Computed values

Within PBEsol, the (010) face of orthorhombic scandium titanium ruthenium silicide (Sc2TiRu3Si3) (Amm2, No. 38) (5.8 Å thick layer) is found to have an electron work function of 3.9 eV.
Within HSE06, a Sn_Sb center in orthorhombic Sr2CdAsSb (Cmc21, No. 36) (1 out of 6) is found to have a calculated max. energy gap near EF of 0.483 eV and a calculated HOMO-LUMO gap of 0.000 eV.
Within LDA, a Pb_Ga center (2-fold site) in tetragonal intermetallic FeGa3 (P42/mnm, No. 136) (doped with 8.33% lead) (remark: doubtful: the moment doesn't fit the electron count, so bands are partly filled on this k-mesh) is found to have a M_tot per cell of 0.830 Bohr magnetons and a largest local spin magnetic moment μ_spin of 0.278 Bohr magnetons.
Within PBEsol, a film, in (110) orientation, of intermetallic Pd2InAl (~9 Å thick) is found to have a lattice parameter a of 4.319 Å, a unit-cell edge length b of 6.696 Å, a nearest-neighbor distance averaged over all atoms of 2.602 Å and an out-of-plane distance between the outermost atoms of 6.845 Å.